Calculated properties

Within PBE0-D3(BJ)/SMD//B3LYP-D4, F⁻-mediated splitting of SiH₂F-GeH₃ (SiGe model cluster) at its Si–Ge bond under aqueous conditions (3 additional explicit H₂O, etchant at 1 mol L⁻¹, associative reaction path) (remark: this method missed its lab check; ωB97M-V's barriers for Ge and SiGe are far above those from measured etch rates) is found to have a largest free energy barrier at 25 °C measured from the reactants or any preceding minimum of 41.3 kJ/mol and a base-10 logarithm of the per-bond Eyring rate in s⁻¹ at 25 °C and an etchant concentration of 1 mol L⁻¹ of 5.6.
A Ti substitutional on Zr paired with a Si substitutional on Zr in monoclinic O₂Zr (space group P2₁/c, monoclinic) (charge +1, spin 1/2, about C1 symmetry, nucleus: Si with 4 O at 1.64 to 1.68 Å, part of the defect, 2.83 Å from the atom with the most spin) was studied in DD-PBE0 on HSE06 geometries (remark: a lower, rearranged state exists; the isotropic part lacks core polarization), where its isotropic part of the ²⁹Si hyperfine tensor equals 18.7 MHz and its anisotropic part b of the silicon-29 hyperfine interaction (where A∥ = a + 2b) equals 0.70 MHz.
Within B3LYP-D4/C-PCM, the second transition state in the aqueous cleavage of the Si-O bond of SiF3-OZr(OH)3 (a cluster model of a silicate of Zr) by HF with H3O⁺ (3 further explicit waters, etchant at 1 mol/L, its parts already together, associative path; at this point: H transfer) is found to have a d(Si–O) for the bond to the leaving group of 1.674 Å and an absolute value of the imaginary frequency of 644 cm^-1.
A N substitutional on P paired with a Be substitutional on In in zincblende InP (charge +2, Cs symmetry, local vibrational mode: the 2nd highest of 9 found about its light atoms) was studied in r²SCAN, where its harmonic frequency ω equals 762 cm^-1, its harmonic frequency calculated in the 64-atom host supercell with one k-point equals 766 cm^-1 and its harmonic vibrational frequency with the defect's ¹⁴N replaced by ¹⁵N equals 755 cm^-1.